First-principles data

Crystal  Space group  Theory  Mean density of states in a window of roughly ±0.2 eV centred on EF [states/eV per atom]  Spin polarization near the Fermi level [%]  Isotropic shear modulus μ (Hill approximation) [GPa]  Young's modulus (Voigt–Reuss–Hill average) [GPa]  Maximum local spin moment [μB]  Poisson's ratio (Hill)
orthorhombic Cs2NiRh2S4  Fmmm  PBEsol  0.747  -12.94  9.59  25.43  0.129  0.326